{"formula": "MgCd3Se4", "sg": "P-43m", "case": "P_{Se} center, 1 in 16", "xc": "r2SCAN+D4", "ΔE_sub [eV]": 2.6}
{"formula": "Ti4AuIn3", "sg": "P4/mmm", "case": "Al_{In} center (site 2 of 2), 1 in 12", "xc": "HSE06", "remark": "doubtful: it includes the strain energy of another functional's geometry", "ΔE_sub [eV]": -0.3}
{"formula": "cubic zirconium nitride", "case": "Ag_{Zr} center, 1 in 27", "xc": "HSE06", "ΔE_sub [eV]": 5.1}
{"formula": "Sn6Ge5Si", "sg": "P3m1", "case": "Al substituting for Ge (site 2 of 5), 1 in 15", "xc": "optB86b-vdW", "remark": "doubtful: it includes the strain energy of another functional's geometry", "ΔE_sub [eV]": -0.3}
{"formula": "NiAs-type titanium monosulfide", "case": "Au_{Ti} center, 1 in 18", "xc": "r2SCAN", "ΔE_sub [eV]": 4.0}
{"formula": "Hf2NbS3Te3", "sg": "P3m1", "case": "Bi_{Te} center (site 2 of 3), 1 in 12", "xc": "rev-vdW-DF2", "remark": "doubtful: it includes the strain energy of another functional's geometry", "ΔE_sub [eV]": 1.3}
{"formula": "SiN2", "sg": "Pa-3", "case": "Zn_{Si} center, 1 in 16", "xc": "HSE06", "ΔE_sub [eV]": 6.5}
{"formula": "VCo3", "sg": "Pm-3m", "case": "Re substituting for V, 1 in 8", "xc": "PBEsol", "ΔE_sub [eV]": 0.7}
{"formula": "Ga5AlNP5", "sg": "Pm", "case": "Zn_{Ga} center (site 4 of 5), 1 in 10", "xc": "r2SCAN+D3(BJ)-ATM", "ΔE_sub [eV]": 1.1}
{"formula": "CrMnFeGa", "sg": "F-43m", "case": "Cu_{Mn} center, 1 in 8", "xc": "PBEsol", "ΔE_sub [eV]": 0.6}
{"formula": "Ba2Ga3Si", "sg": "P-6m2", "case": "Sb_{Si} center, 1 in 4", "xc": "r2SCAN", "ΔE_sub [eV]": -0.7}
{"formula": "Fr2KCdF6", "sg": "I4/m", "case": "Br_{F} center (site 1 of 2), 1 in 18", "xc": "r2SCAN+D3(BJ)-ATM", "remark": "doubtful: it includes the strain energy of another functional's geometry", "ΔE_sub [eV]": 2.3}
{"formula": "Ti2Ni2Zn3", "sg": "R-3m", "case": "Mn_{Ni} center, 1 in 8", "xc": "HSE06", "ΔE_sub [eV]": 2.9}
{"formula": "fergusonite LuNbO4", "sg": "C2/c", "case": "P substituting for O (3-fold site), 1 in 16", "xc": "SevenNet-l3i5 (machine-learned potential)", "ΔE_sub [eV]": 6.4}
{"formula": "GaSe", "sg": "P-6m2", "case": "Mg substituting for Ga (site 1 of 2), 1 in 16", "xc": "PET-OMat-S+D3(BJ) (machine-learned potential)", "ΔE_sub [eV]": 0.1}
{"formula": "TaV2Ge6", "sg": "C222", "case": "Hf_{V} center, 1 in 8", "xc": "vdW-DF3-opt2", "remark": "doubtful: it includes the strain energy of another functional's geometry", "ΔE_sub [eV]": -0.8}